## perovskite CuSeO3
r2SCAN results
one-dimensional rms displacement of Cu atoms at 0 K: 0.044 angstrom
one-dimensional rms displacement of Se atoms at 0 K: 0.037 angstrom
one-dimensional rms displacement of O atoms at 0 K: 0.058 angstrom